Simulation summary

Q: What does B3LYP-D4/C-PCM with no outer waters give for aqueous [InCl(H2O)5]²⁺ (octahedral, singlet)?
A: The internuclear distance of the In–Cl bond is 2.402 angstrom, the shortest In–OH2 bond length is 2.226 angstrom and the longest In–water bond distance is 2.236 angstrom.